{"compound": "alpha-BeH2", "space_group": "Ibam", "method": "revTPSS", "isotropic shear modulus [GPa]": 26.8, "isotropic Young's modulus [GPa]": 57.8, "isotropic Poisson's ratio": 0.0793, "elastic constant C11 [GPa]": 42.7, "elastic constant C12 [GPa]": -3.1, "elastic constant C13 [GPa]": 0.2}